transfer of one H atom from adsorbed cyclo[CH₂CH₂CH₂CHCH] to the surface, giving cyclo[CH₂CH₂CHCHCH]*, on the silicon-terminated (101̄2) facet of NbSi₂ was studied in rev-vdW-DF2 (remark: not checked against measurements), where its energy change of the surface reaction, each species adsorbed on its own equals -0.10 eV.
Within r2SCAN+rVV10, the reaction [C2H3O2]* + AlMe3 → Me* + [C2H3O2]AlMe2* (AlMe3 = trimethylaluminium) at a full inhibitor layer of acetic acid (bound by AcOH → C2H3O2* + ½ H2; 7.6 per nm²), less one molecule per cell, on bare ruthenium(0001) (A = 1.57 nm² per cell) (remark: not checked against measurements) is found to have a ΔE_rxn (separated reactants → adsorbed products) of -1.97 eV.
The etch step (*N)3SiF + HF(g) + NH3(g) → (*N)2SiF2 + *NH + NH3(g) (HF breaking the Si-N back bond, with NH3 as the proton's relay) on amorphous Si₃N₄ slab bearing 4.3 NH₂ and 4.3 NH per square nanometer of surface (Si site with initial bond lengths Si-F 1.60 Å and Si-N 1.73, 1.76, 1.78 Å, breaking the 1.73 Å bond, 1.16 nm² cell) was studied in HSE06-D3(BJ)//r2SCAN+rVV10 (remark: not checked against measurements; its edge-sharing tetrahedra may be unusually reactive; one patch of a glass that a learned potential made; one site of one small amorphous model; other bonds change too; the surface is metastable, as it has a lower form), where its energy of the separated products relative to the separated reactants equals -0.20 eV and its relative energy of the adsorbed product state (separated reactants = 0) equals -0.67 eV.
Within rev-vdW-DF2, the reaction Ir(CH3CH(CH2)CH3)(CO)3* + H* → Ir(CO)3* + CH3CH(CH3)CH3* on Al/Ir-terminated IrAl(110) (remark: this method puts whole depositions too far uphill) is found to have an energy change of the surface reaction, each species adsorbed on its own of -0.19 eV.
The reaction Si-N + HF → Si-F + H-N of one molecule with one Si-N bond in Si₂N₂O glass (one representative bond, length 1.75 Å, reacting Si center with 1 O and 3 N neighbors, departing N with 3 Si at 87° and 134° relative to the bond) was studied in r2SCAN+rVV10 (remark: this method missed its lab check on reaction energies; a learned potential made the glass; other bonds change too), where its reaction energy ΔE referenced to the isolated molecule and the bare glass, negative if favorable equals 0.52 eV.
Within r2SCAN+rVV10//rev-vdW-DF2, Mo(C₆H₆)(ads) → Mo(ads) + C₆H₆(ads) on Mo(110) (remark: this method puts whole depositions too far uphill) is found to have an energy change of the surface reaction, each species adsorbed on its own of 0.02 eV.
Within RPBE//rev-vdW-DF2, *CH₃CCHC(CH₃)O → *CH₃CCHCCH₃ + *O on the Al/Sc-terminated Al₃Sc(111) facet (remark: not checked against measurements) is found to have an energy change of the surface reaction, each species adsorbed on its own of -1.49 eV.
Within HSE06-D3(BJ)//r2SCAN+rVV10, the reaction [C6H6N]* + MoCl5 → Cl* + [C6H6N]MoCl4 at a full inhibitor layer of aniline (bound by aniline + OH* → C6H6N* + H2O; 4.2 per nm²), less one molecule per cell, on a-HfO₂ with an OH site density of 6.7 sites/nm² (A = 1.19 nm² per cell) (remark: not checked against measurements; in the adsorbed product the ligand only bridges to the surface; one patch of a glass that a learned potential made) is found to have a ΔE_rxn (separated reactants → adsorbed products) of -1.23 eV.
The reaction [C6H13S]* + MoCl5 → Cl* + [C6H13S]MoCl4 at a full inhibitor layer of hexanethiol (bound by HexSH → C6H13S* + ½ H2; 5.6 per nm²), less one molecule per cell, on clean TiN(100) (A = 1.78 nm² per cell) was studied in r2SCAN+rVV10 (remark: not checked against measurements), where its energy of the separated products relative to the separated reactants equals -0.25 eV.
the surface reaction WBr₅* + SiH₃* ⟶ WBr₄* + SiH₃Br* on the Si-terminated tetragonal WSi₂(112) slab was studied in RPBE//rev-vdW-DF2 (remark: this method puts whole depositions too far uphill; the surface itself rearranges), where its energy change of the surface reaction, each species adsorbed on its own equals 0.72 eV.
Within RPBE//rev-vdW-DF2, decomposition of adsorbed CH₂C(O)CHC(CH)O to adsorbed CH₂C(O)CHCO and adsorbed CH on the Rh(111) surface (remark: not checked against measurements) is found to have an energy change of the surface reaction, each species adsorbed on its own of -0.45 eV.
CH₃CHCH(ads) → CH₂CHCH(ads) + H(ads) on the Cu(111) surface was studied in optB88-vdW//rev-vdW-DF2 (remark: not checked against measurements), where its energy change of the surface reaction, each species adsorbed on its own equals 0.57 eV.
the reaction HCHO* → HCO* + H* on Al/Co-terminated CoAl(110) was studied in optB88-vdW//rev-vdW-DF2 (remark: not checked against measurements), where its energy change of the surface reaction, each species adsorbed on its own equals -0.48 eV.
The reaction MoCl5 → MoCl4* + Cl* at a full inhibitor layer of CF3C2H4SH (bound by CF3C2H4SH + OH* → C3H4SF3* + H2O; 2.7 per nm²), less one molecule per cell, on a-Al₂O₃ with an OH site density of 7.2 sites/nm² (A = 1.11 nm² per cell) was studied in rev-vdW-DF2//r2SCAN+rVV10 (remark: not checked against measurements; a product has no bond to the surface, and might desorb; one patch of a glass that a learned potential made; other bonds change too; the slab has a lower form), where its ΔE_rxn (separated reactants → adsorbed products) equals -2.01 eV.
The reaction N-H* + MoOCl4 → N-MoOCl3* + HCl on AlN(0001) with θ(NH₂) = 0.75 and θ(NH₃) = 0.25 per top-layer Al atom (A = 1.00 nm² per cell) was studied in HSE06-D3(BJ)//r2SCAN+rVV10 (remark: not checked against measurements; other bonds change too; the polar slab has an unscreened field), where its energy of the separated products relative to the separated reactants equals -1.06 eV.
the surface reaction Al(CH₃)ClI_ads → AlClI_ads + CH₃_ads on Al₃Ti(110), Al termination was studied in rev-vdW-DF2 (remark: this method puts whole depositions too far uphill), where its energy change of the surface reaction, each species adsorbed on its own equals 0.31 eV.
The reaction O-H* + Ru(C6H6)(chd) → O-Ru(C6H6)(chd·H)* (Ru(C6H6)(chd) = (benzene)(1,3-cyclohexadiene)ruthenium) on a-TiO₂ with an OH site density of 4.1 sites/nm² (A = 1.46 nm² per cell) was studied in optB88-vdW//r2SCAN+rVV10 (remark: not checked against measurements; one patch of a glass that a learned potential made), where its ΔE_rxn (separated reactants → adsorbed products) equals -1.66 eV.
the reaction N(CH3)3* → CH3N(CH2)CH3* + H* on Al-terminated RuAl(100) was studied in rev-vdW-DF2 (remark: not checked against measurements), where its energy change of the surface reaction, each species adsorbed on its own equals -0.06 eV.
the reaction BO* → B* + O* on Si-terminated CoSi2(111) was studied in RPBE//rev-vdW-DF2 (remark: not checked against measurements), where its energy change of the surface reaction, each species adsorbed on its own equals 1.57 eV.
The reaction SiCl3* → SiCl2* + Cl* (decomposition of an adsorbed fragment; the group's Cl moves to a surface Si atom that is two bonds from its site, and its Si atom bonds to a surface Ge atom that is two bonds from its site) at the two atoms of one dimer (Si-SiCl3 and Si-Cl) on otherwise clean Si0.5Ge0.5(001)-2×1, strained to the lattice of Si (−2.0%) (2.36 nm² cell) was studied in HSE06-D3(BJ)//r2SCAN+rVV10 (remark: not checked against measurements; a state with two lone dangling bonds may have a lower, spin-polarized form; one random arrangement of the alloy; the reference surface relaxed to a lower form), where its Δ_rE equals -0.05 eV.
Within r2SCAN+rVV10, the reaction O-H* + WCl5 → O-WCl4* + HCl on Cu2O(100) with 5.6 bridging OH per nm² (a model of copper's native oxide) (1.43 nm² cell) (remark: not checked against measurements) is found to have a ΔE_rxn (separated reactants → adsorbed products) of -2.10 eV, an energy of the separated products relative to the separated reactants of -1.71 eV and a ΔE_des (gaseous product) of 0.39 eV.
Within r2SCAN+rVV10, the reaction Ru(tmm)(CO)3 → C7H5O3Ru* + H* (by C-H scission; Ru(tmm)(CO)3 = tricarbonyl(trimethylenemethane)ruthenium) on disordered RuO2 layer on Ru(0001), with 3.8 OH per nm² (a model of ruthenium's native oxide) (1.57 nm² cell) (remark: not checked against measurements; one patch of a glass that a learned potential made) is found to have a ΔE_rxn (separated reactants → adsorbed products) of -0.24 eV.
Within rev-vdW-DF2//r2SCAN+rVV10, the reaction Ru(tmm)(CO)3 → Ru(tmm)(CO)2* + CO* (Ru(tmm)(CO)3 = tricarbonyl(trimethylenemethane)ruthenium) at a full inhibitor layer of aniline (bound by aniline → aniline*; 1.8 per nm²) on bare Pt(111) (1.67 nm² cell) (remark: not checked against measurements; the inhibitors move aside, over an unknown barrier) is found to have a ΔE_rxn (separated reactants → adsorbed products) of -1.94 eV.
Within r2SCAN+rVV10//rev-vdW-DF2, the reaction H2* + Cl* → HCl* + H* on Mo/Si-terminated tetragonal MoSi2(110) (remark: not checked against measurements) is found to have an energy change of the surface reaction, each species adsorbed on its own of 1.38 eV.